DFT results

We ran r²SCAN+SOC on the (010) surface of ZrNb2 in Fmmm (4.9 Å film) (remark: doubtful: it includes the strain energy of another functional's geometry) and found that its surface energy is 1.87 J/m2.

When a v(N) (q = 0) center in trigonal Nb6CN2 in P-3m1, No. 164 (36-atom cell) is calculated with PBEsol, the mean outward shift of the defect site's first shell of neighbours is 0.023 Å and the largest shift of a host atom is 0.027 Å.

When the (11-20) hexagonal NaHg2 surface in P6/mmm, No. 191 (10.3 Å film) is calculated with PBEsol, the density of states within about 0.2 eV of the Fermi level is 0.394 states/eV per atom.

When an In(Mo) center (next to 6 Te) in trigonal Mo2STe3 in P-3m1, No. 164 (1 in 12) is calculated with LDA (remark: doubtful: it includes the strain energy of another functional's geometry), the substitution energy is 3.08 eV.

When orthorhombic TaWMo2Si8 in Pmmm, No. 47 is calculated with revTPSS, the density of states within about 0.4 eV of the Fermi level is 0.214 states/eV per atom.

We ran HSE03 on a v(N) (q = 0) center (site 1 of 2) in beta-Ge3N4 (28-atom cell) and found that its theoretical widest gap near the Fermi level is 1.084 eV and its theoretical gap between filled and empty levels is 0.000 eV.

When a neutral H interstitial in rhombohedral Sb2Se3 in R-3m (35-atom cell, Se-rich) is calculated with r²SCAN+D3(BJ) (remark: doubtful: it includes the strain energy of another functional's geometry), the formation energy is 1.27 eV.

We ran r²SCAN+D3(BJ) on triclinic Sb6STe8 in P-1, No. 2 (remark: doubtful: the k-points may have missed a band edge, or a crossing of bands) and found that its theoretical gap between filled and empty levels is 0.033 eV.

When the (100) orthorhombic FeAlF5 surface in Immm, No. 71 (3.6 Å film) is calculated with PBE, the electron affinity is 4.81 eV.

We ran HSE06@PBE on the (010) orthorhombic GeSi3 surface in Imm2, No. 44 (19.2 Å film, hydrogen-capped) and found that its theoretical smallest direct gap is 1.134 eV.

When the (11-20) hexagonal ScTlS2 surface in P63/mmc, No. 194 (7.6 Å film) is calculated with r2SCAN, the electron affinity is 2.81 eV.

We ran PBEsol on a Pt(Li) center in rhombohedral LiZn3SbO6 in R-3c, No. 167 (1 in 4) and found that its net spin moment of the cell is 1.074 μB and its largest spin moment on one atom is 0.700 μB.

We ran PET-OMat-S (machine-learned potential) on a v(Sc) (q = 0) center (site 3 of 3) in rhombohedral YSc3O6 in R3, No. 146 (40-atom cell, from the pure elements) and found that its formation energy is 12.77 eV.

When AlGaSb2 in P-4m2 is calculated with PBEsol, the bulk modulus is 53 GPa.

We ran PBEsol on a v(Sc) (q = 0) center in cubic Sc3AlN4 in Pm-3m, No. 221 (32-atom cell, from the pure elements) and found that its formation energy is 9.56 eV.

When a Hf(Zr) (q = 0) center (next to 6 N) in trigonal HfZr2CN2 in P3m1, No. 156 (24-atom cell, from the pure elements) is calculated with PBE, the formation energy is -0.01 eV.